DFT results

We ran r2SCAN on the (11-20) surface of TaNbC2 in P-6m2 (9.1 Å film) (remark: doubtful: it includes the strain energy of another functional's geometry) and found that its surface energy is 2.57 J/m2.